Calculated properties

Ca replacing Al (Ca_Al) in aluminum nitride (charge +1, spin 1, about Cs symmetry, nucleus: Ca with 5 N at 2.16 to 2.85 Å, part of the defect, 2.23 Å from the atom with the most spin) was studied in PBEsol on HSE06 geometries, where its local spin population from Voronoi analysis equals 0.090 electrons. A W interstitial (Wᵢ) in gallium arsenide (charge +1, spin 1/2, about C3v symmetry, nucleus: W with 4 Ga at 2.57 to 2.74 Å and 6 As at 2.78 to 2.89 Å, part of the defect and with the most spin) was studied in DD-PBE0 on HSE06 geometries, where its local spin population from Voronoi analysis equals 0.674 electrons. F replacing O paired with N replacing O (F_O–N_O) in ordered Hf₀.₅Zr₀.₅O₂ (Pc, No. 7) (polar orthorhombic phase, Hf and Zr in alternate (001) planes, charge +1, spin 1/2, on the O site with 1 Hf and 2 Zr at a mean 2.11 Å and the O site with 2 Hf and 1 Zr at a mean 2.11 Å, about C1 symmetry, nucleus: Zr with 6 O at 2.03 to 2.30 Å and 1 N at 2.22 Å, 2.22 Å from the atom with the most spin) was studied in DD-PBE0 on HSE06 geometries (remark: this charge is never the stable one), where its local spin population from Voronoi analysis equals -0.006 electrons. Within PBEsol on HSE06 geometries, N on P's site next to interstitial H in zinc-blende GaP (F-43m) (charge 0, spin 1/2, about C3v symmetry, nucleus: Ga with 1 H at 2.12 Å and 3 P at 2.33 Å, with the most spin) is found to have a local spin population from Voronoi analysis of 0.269 electrons.